Simulation summary

[r2SCAN] Al substituting for Hf in amorphous Hf41Si11N48, mean over sites (remark: not checked against measurements; a learned potential made the glass; some hops differ from the host atom's; sites were chosen for an easy hop of the host's atom): binding energy with an adjacent hafnium vacancy, positive when binding is favorable = -0.29 eV